DFT results

At the MACE-MPA-0 (machine-learned potential) level, HfTaB2 (#123) (using the HfTaC2 cell parameters) shows a bulk modulus of 358 GPa.

At the PBE+D3(BJ) level, HfZrSnS6 (#156) shows a lattice parameter a of 3.632 angstrom, a unit cell dimension c of 17.28 angstrom, a mass per unit volume of 4.885 g/cm^3, a mean nearest-neighbour (NN) spacing of 2.557 angstrom, a minimum first-shell coordination distance d_min of Zr of 2.556 angstrom and a maximum distance from Zr to its first-shell neighbors of 2.557 angstrom.

According to r²SCAN, PdPt3SiGe3 (#6) (under biaxial strain of -0.5% in the (001) plane) has a V/N of 16.0 Å³ per atom.

According to GGA-PBE, SiSe2 (#122) has a C33 of 35.44 GPa, a C44 of 22.02 GPa, a Poisson's ratio (Hill) of 0.203, a longitudinal wave velocity of the polycrystalline aggregate of 3.199 km s⁻¹, a vt (polycrystal) of 1.954 km s⁻¹ and a ΘD (elastic) of 212.8 K.